tetragonal NaTlCdF$_{6}$ in I4mm, no. 107 by r2SCAN meta-GGA → mass density 6.35 g/cm3, decomposition energy (negative if stable) 47 meV/atom, cohesive energy (E$_{coh}$) 3.40 eV atom⁻¹